Compound, Case, Method, Remark, l = 0 component of the spin population in the atom's PAW augmentation sphere [electrons], p component of the local spin magnetization in the PAW sphere [electrons], d spin density integrated over the atom's PAW sphere [electrons]
amorphous InGaZnO₄ with a low mass density of 4.75 g cm⁻³, "In atom (neighbours O at 2.07, 2.08, 2.09 and 2.15 Å; nearest metal Ga at 3.12 Å; 2.27 Å from the defect) at an O vacancy (charge +1; the missing O was bonded to 3 In; nearest metals In at 2.0 Å, In at 2.3 Å, In at 2.4 Å, Ga at 3.3 Å and Ga at 3.7 Å)", LAK on r2SCAN geometries, a learned potential made the glass; this form is never the stable one in HSE06, 0.018, 0.021, 0.011